First-principles data

Q: What does r²SCAN give for Pt2CuAl [Pmmn]?
A: The magnetization M is 0.00 μ_B/atom.